First-principles data

KBiGe2P4 (I-4)
functional: HSE06@PBE
calculated Eg^dir: 0.864 eV

tetragonal Bi4Ti3O12, starting from the I4/mmm structure
functional: PBE+U
calculated Eg^dir: 2.244 eV